First-principles data

At the PBEsol+DMFT level, a neutral missing Pt atom in FeIr6Pt [P4/mmm] (32-atom simulation cell) shows a largest lasting moment of a d shell in the paramagnet of 1.266 μB and a largest instantaneous moment of a d shell of 2.203 μB.

According to PBEsol+DMFT, Ta-site Ti in HfTa2Nb3N6 [P-6m2] (1 in every 8 substituted) has a largest lasting moment of a d shell in the paramagnet of 0.076 μB and a largest instantaneous moment of a d shell of 1.569 μB.

According to PBEsol+DMFT, Pt5NiGeSi2 [Amm2] has a largest lasting moment of a d shell in the paramagnet of 0.091 μB, a largest instantaneous moment of a d shell of 0.974 μB and a mass enhancement of the quasiparticles of 1.202.

At the PBEsol+DMFT level, NbCrB2 [Pm] shows a largest lasting moment of a d shell in the paramagnet of 0.245 μB, a largest instantaneous moment of a d shell of 1.893 μB and a mass enhancement of the quasiparticles of 1.203.

According to PBEsol+DMFT, In substituting for Ga in MnCu2Ga [P4/mmm] (1 in 8) has a largest lasting moment of a d shell in the paramagnet of 3.103 μB and a largest instantaneous moment of a d shell of 3.332 μB.

According to PBEsol+DMFT, Ni5InP [P4/mmm] has a largest lasting moment of a d shell in the paramagnet of 0.048 μB and a largest instantaneous moment of a d shell of 0.985 μB.

According to PBEsol+DMFT, Sr3Cr2O8 [R-3m] has a largest lasting moment of a d shell in the paramagnet of 0.936 μB and a largest instantaneous moment of a d shell of 1.791 μB.

According to PBEsol+DMFT, a (001)-oriented surface of Ta5Mo2 [C2/m] (d_slab = 7.2 Å) has a largest lasting moment of a d shell in the paramagnet of 0.118 μB, a largest instantaneous moment of a d shell of 1.757 μB and a mass enhancement of the quasiparticles of 1.046.

At the PBEsol+DMFT level, KAg2FeV2O8 [P-3] (remark: not the ground state) shows a largest lasting moment of a d shell in the paramagnet of 4.655 μB and a largest instantaneous moment of a d shell of 4.691 μB.

According to PBEsol+DMFT, Ni5O8 [C2/m] (remark: not the ground state) has a largest lasting moment of a d shell in the paramagnet of 1.810 μB and a largest instantaneous moment of a d shell of 1.887 μB.

At the PBEsol+DMFT level, Mg2HfTiP3N [C2/m] shows a largest lasting moment of a d shell in the paramagnet of 0.000 μB, a largest instantaneous moment of a d shell of 1.452 μB and a mass enhancement of the quasiparticles of 1.069.

At the PBEsol+DMFT level, a (100)-oriented surface of LaCoBN [P4/nmm] (d_slab = 5.5 Å) shows a largest lasting moment of a d shell in the paramagnet of 0.210 μB, a largest instantaneous moment of a d shell of 1.433 μB and a mass enhancement of the quasiparticles of 1.323.

At the PBEsol+DMFT level, As-site Ge (site 2 of 3) in La2MnCo3As4 [P-4m2] (1 in every 16 substituted) (remark: not the ground state) shows a largest lasting moment of a d shell in the paramagnet of 3.488 μB and a largest instantaneous moment of a d shell of 3.645 μB.

At the PBEsol+DMFT level, RuPt2Ni2Al5 [P4mm] shows a largest lasting moment of a d shell in the paramagnet of 0.047 μB, a largest instantaneous moment of a d shell of 1.341 μB and a mass enhancement of the quasiparticles of 1.097.

According to PBEsol+DMFT, Si-site In (site 3 of 3) in Fe11Si5 [Pm-3m] (1 in every 10 substituted) has a largest lasting moment of a d shell in the paramagnet of 2.372 μB and a largest instantaneous moment of a d shell of 2.625 μB.

At the PBEsol+DMFT level, a neutral missing Ni atom in WPt6Ni [P4/mmm] (32-atom simulation cell) shows a largest lasting moment of a d shell in the paramagnet of 0.712 μB and a largest instantaneous moment of a d shell of 1.042 μB.